Compound & Symmetry & System & Functional & Remark & E_surf [J/m²] \\
\hline
monoclinic Ge3Se4 & C2/m & (110) surface plane, 7.1 Å film & LDA & doubtful: it includes the strain energy of another functional's geometry & 0.40 \\
cubic PtSbTe & P2_13 & (001) surface plane, 9.8 Å film & HSE06 & doubtful: it includes the strain energy of another functional's geometry & 0.37 \\
tetragonal MoNi2Zn & P4/mmm & (110) surface plane, 7.4 Å film & BEEF-vdW & doubtful: it includes the strain energy of another functional's geometry & 2.10 \\
monoclinic IrRhAl4 & C2/m & (010) surface plane, 3.6 Å film & PBEsol & - & 1.94 \\
tetragonal BaGaSbF & P4/nmm & (100) surface plane, 9.6 Å film & PBEsol & - & 0.38 \\
hexagonal Ba2Cu6P3 & P-62m & (10-10) surface plane, 6.7 Å film & BEEF-vdW & doubtful: it includes the strain energy of another functional's geometry & 0.63 \\
rhombohedral CdSnCl6 & R-3 & (11-20) surface plane, 9.4 Å film & optB86b-vdW & doubtful: it includes the strain energy of another functional's geometry & 0.37 \\
Au3Sb2 & Pbam & (010) surface, 8.4 Å film & MACE-MPA-0 (machine-learned potential) & - & 0.25 \\
monoclinic InSb3Se6 & P2_1/m & (010) surface plane, 8.2 Å film & optB86b-vdW & doubtful: it includes the strain energy of another functional's geometry & 0.41 \\
triclinic SnHgS2 & P-1 & (100) surface plane, 3.7 Å film & HISS & doubtful: it includes the strain energy of another functional's geometry & 0.18 \\
orthorhombic Fe7Co & Fmmm & (110) surface plane, 9.9 Å film & PET-OMat-S (machine-learned potential) & - & 2.39 \\
trigonal Ti6Pb2O & P-3m1 & (10-10) surface plane, 5.1 Å film & r2SCAN+rVV10 & - & 1.57 \\
SrCuZnGe2 & P4/nmm & (100) surface, 6.4 Å film & HSE06 & doubtful: it includes the strain energy of another functional's geometry & 0.82 \\
Sr3Mg2Al4 & C2/m & (010) surface, 7.2 Å film & HSE06 & doubtful: it includes the strain energy of another functional's geometry & 0.75 \\
tetragonal CdHgS2 & P-4m2 & (100) surface plane, 10.4 Å film & HSE06 & - & 0.31 \\
rhombohedral InAl4N2P3 & R3m & (11-20) surface plane, 7.3 Å film & HSE06 & - & 0.67 \\
AuAg3 & C2/m & (010) surface, 8.6 Å film & PET-OMat-S (machine-learned potential) & - & 0.85 \\
MgZrPdZn & F-43m & (110) surface, 18.3 Å film & HSE06 & doubtful: it includes the strain energy of another functional's geometry & 1.49 \\
Sc6O5 & C2/m & (010) surface, 4.7 Å film & HSE06 & doubtful: it includes the strain energy of another functional's geometry & 1.39 \\
Rb2LiAlH6 & Fm-3m & (110) surface, 8.4 Å film & TM & doubtful: it includes the strain energy of another functional's geometry & 0.49 \\
tetragonal Mn8Co & I4/mmm & (100) surface plane, 11.0 Å film & PBEsol & doubtful & 2.96 \\
tetragonal Sc2Cu2Bi & P4/mbm & (101) surface plane, 10.0 Å film & HSE06 & doubtful: it includes the strain energy of another functional's geometry & 1.26 \\
rhombohedral TiTa2NbMo4 & R-3m & (11-20) surface plane, 11.3 Å film & LDA & doubtful: it includes the strain energy of another functional's geometry & 3.03 \\
hexagonal TiCo3 & P6_3/mmc & (10-10) surface plane, 10.9 Å film & PBEsol & - & 2.76 \\